| crystal | symmetry | theory | remark | E_mix (ref. ZnNi2O4 and CdNi2O4, both Fd-3m) [meV/atom] |
|---|---|---|---|---|
| Ni4CdZnO8 | F-43m | r²SCAN | doubtful: it includes the strain energy of another functional's geometry | 13.61 |